Computed values

Q: What does r²SCAN+D3(BJ) give for Hf2Ta2S3Se5 (Pm)?
A: The a-axis length is 6.124 Å, the unit-cell edge length b is 3.559 Å, the cell length c is 12.35 Å, the volumetric mass density is 7.463 g cm⁻³, the nearest-neighbor distance averaged over all atoms is 2.549 Å and the cell angle beta (conventional cell) is 90.13 °.

Q: What does r2SCAN give for Pb$_\text{In}$ in Pd$_{2}$InS$_{3}$ (P$\bar{3}$m1) (1-in-6 replacement)?
A: The a-axis length is 7.204 Å, the cell length c is 5.144 Å, the ⟨d⟩ from the doped site to its 6 NNs is 2.892 Å and the change in average atomic volume is 1.373 %.

Q: What does r2SCAN give for I$_\text{S}$ in Hg$_{5}$S$_{2}$Te$_{3}$ (I$\bar{4}$m2) (1-in-10 replacement)?
A: The a-axis length is 4.519 Å, the cell length c is 31.55 Å, the ⟨d⟩ from the doped site to its 4 NNs is 3.215 Å and the change in average atomic volume is 2.223 %.

Q: What does r2SCAN give for HgSe (Cmc2$_{1}$)?
A: The a-axis length is 4.375 Å, the unit-cell edge length b is 7.567 Å, the cell length c is 7.150 Å, the volumetric mass density is 7.845 g cm⁻³, the nearest-neighbor distance averaged over all atoms is 2.675 Å and the average distance d$_{avg}$ from Hg to the 4 nearest atoms is 2.679 Å.
As measured, HgSe (cubic, F-43m) has a density of 8.21 g/cm³ (298 K).

Task: estimate the r2SCAN result for Ga$_\text{Si}$ (10-fold site) in Co$_{2}$AuSi$_{4}$ (R$\bar{3}$m) (1-in-16 replacement).
Answer: a-axis length 3.669 Å, cell length c 24.95 Å, ⟨d⟩ from the doped site to its 10 NNs 2.558 Å and change in average atomic volume 0.576 %

Q: What does r2SCAN give for Ag substituting for Cd in wurtzite-stannite Cu2CdGeS4 (Pmn21) (1 in 4)?
A: The a-axis length is 7.678 Å, the unit-cell edge length b is 6.518 Å, the cell length c is 6.295 Å, the ⟨d⟩ from the doped site to its 4 NNs is 2.531 Å and the change in average atomic volume is -0.505 %.

Q: What does r2SCAN give for La5In3O (Fmmm)?
A: The a-axis length is 12.17 Å, the unit-cell edge length b is 12.17 Å and the cell length c is 15.01 Å.

Task: estimate the r²SCAN+D3(BJ) result for HfZrSn$_{2}$Se$_{8}$ (P3m1).
Answer: a-axis length 3.796 Å and cell length c 24.86 Å

Q: What does r2SCAN give for In$_{5}$GaPSb$_{5}$ (Cm)?
A: The a-axis length is 14.94 Å, the unit-cell edge length b is 4.502 Å and the cell length c is 12.80 Å.

Task: estimate the r2SCAN result for Ge$_\text{As}$ in Bi$_{3}$AsS$_{3}$ (P2$_{1}$/m) (1-in-4 replacement).
Answer: a-axis length 8.292 Å, unit-cell edge length b 4.116 Å, cell length c 11.61 Å, ⟨d⟩ from the doped site to its 6 NNs 2.969 Å and change in average atomic volume -0.752 %

Q: What does r2SCAN give for In$_\text{Si}$ (4-fold site) in Ca$_{2}$MgPt$_{4}$Si$_{3}$ (P$\bar{4}$m2) (1-in-12 replacement)?
A: The a-axis length is 4.189 Å, the cell length c is 10.40 Å, the ⟨d⟩ from the doped site to its 4 NNs is 2.819 Å and the change in average atomic volume is 1.577 %.

Q: What does r2SCAN give for TaMoC$_{2}$ (P$\bar{6}$)?
A: The a-axis length is 5.259 Å and the cell length c is 5.841 Å.